Calculated properties

Cd2ZnF6 (Immm)
functional: PET-MAD-S 1.6 (machine-learned potential)
remark: without LO-TO splitting
ω_max(Γ): 419 cm⁻¹

CoFe₂Ni (P4mm)
functional: PBEsol
E_f: 0.04 eV/atom

N₈Pb₃Si₃ (R3)
functional: SevenNet-l3i5 (machine-learned potential)
B_0: 143 GPa

In4Te2SeS (Pm)
functional: LDA
volume: 30.5 Å^3/atom